Formula	Case	Method	Remark	Result
aluminum nitride	Mo incorporated on the Al sublattice, charge -1, 4 unpaired electrons, no free-carrier scattering, 1e20 defects/cm³, averaged over directions	r²SCAN + T-matrix and Boltzmann transport	this method missed its lab check on dopants that give free carriers; the defect's scattering is probably a little low; leaves out scattering by the defect's spin or reorientation; rough, as an atom is too loosely held to be harmonic	reduction in lattice thermal conductivity at 300 K 70 %; extra thermal resistivity at T = 300 K 6.8 m K/kW
beta-silicon nitride	Bi incorporated on the Si sublattice, charge -1, Bi relaxed off the site, like an interstitial beside a vacancy, no free-carrier scattering, 1e20 defects/cm³, averaged over directions	HSE06 (partly with r²SCAN force constants) + T-matrix and Boltzmann transport	the same calculation in r2SCAN missed its lab check on dopants that give free carriers; the defect's scattering is probably a little low; this method makes the pure crystal's conductivity far too high; a defect's relative effect may be much too large	reduction in lattice thermal conductivity at 300 K 75 %